Simulation summary

r²SCAN+rVV10 run on α-cristobalite SiO2(101) with 4.9 single silanols per nm², reaction O-Mn(C5H5)* + H2O → O-Mn(OH)* + CpH (co-reactant's ligand exchange; following O-H* + MnCp2 → O-Mn(C5H5)* + CpH; the grafted Mn is bonded to one O and one OH of the surface), 1.63 nm² cell (remark: this method missed its lab check on barriers; a lower path may exist; the reference surface isn't in its lowest form; the reference surface relaxed to a lower form) finished: activation energy with respect to the adsorbed reactant = 0.62 eV, ETS relative to separated reactants = -0.15 eV, backward barrier from the adsorbed products = 0.50 eV, overall energy barrier including desorption (largest rise from any state to a later one) = 0.92 eV
DFT (PBEsol) run on (Mg, Ti) co-doped layered hexagonal AlN with 16.7% Mg and 16.7% Ti on the cation sites, layers held flat, in-plane cell vectors of the wurtzite phase's (0001) plane scaled by -3% biaxial strain, one special quasi-random Al32Mg8Ti8N48 cell (remark: not checked against measurements) finished: ΔE vs. wurtzite film = 460.3 meV per formula unit
LAK on r²SCAN geometries run on amorphous In-Ga oxide (In:Ga = 1:5), Ga atom (bonded to 6 O at 1.86 to 2.29 Å), defect-free, quenched sample 8 (remark: such values missed their lab check; a learned potential made the glass) finished: ⁷¹Ga quadrupole coupling constant (C_Q) = -14.5 MHz
LC-ωPBE-D3(BJ)/SMD//B3LYP-D4 run on wet-etch step in which H3PO4 in water breaks the Si-O bond of the SiO2 cluster model SiF3-OSi(OH)3, cluster-continuum, 1 added explicit waters, etchant at 1 M, addition–elimination via an adduct (remark: this method missed its lab check) finished: largest free energy barrier at 25 °C measured from the reactants or any preceding minimum = 44.7 kJ/mol, lg(k/s⁻¹) per bond from Eyring theory at 25 °C and c(etchant) = 1 mol/L = 5.0
RPBE-D3//r²SCAN+rVV10 run on WCl5 on the hydroxylated (001) facet of monoclinic-phase HfO2 bearing 7.6 bridging OH nm⁻², undissociated, 0.95 molecules/nm² (remark: not checked against measurements; a bond of the surface opens) finished: adsorption energy E_ads (negative = exothermic) = -2.18 eV
CCSD(T)//ωB97X-D3(BJ) run on gaseous TeH(NEt2), name: (diethylamido)hydridotellurium (remark: not checked against measurements) finished: vertical ionization energy = 8.23 eV, adiabatic electron affinity (anion is a weakly bound complex of fragments) = 0.68 eV, vertical detachment energy of the anion (weakly bound fragments) = 2.35 eV
HSE06//r²SCAN+rVV10 run on Ge(111), with one H on each top Ge atom, after adsorbing 1.6 O per nm², reaction O(g) → O(surface), 1.25 nm² cell (remark: r2SCAN+rVV10 missed its lab check on metals) finished: mean energy change of the reaction on going from zero to this coverage = -5.19 eV
HSE06 on r²SCAN geometries run on amorphous Ga-Zn mixed oxide with a molar Ga-to-Zn ratio of 1:2, H atom (neighbours Ga at 1.56 Å (which has 3 O); nearest O at 2.58 and 2.69 Å) at interstitial H (charge -1; as H on metal; nearest metals Ga at 1.6 Å, Ga at 2.4 Å, Zn at 3.0 Å, Zn at 3.2 Å and Zn at 3.3 Å) (remark: such values missed their lab check, which had only other elements; a learned potential made the glass; usually not the lowest form at this charge; includes a lasting rearrangement of the glass) finished: quadrupolar coupling C_Q(²H) = 0.077 MHz, electric-field-gradient (EFG) asymmetry η = 0.08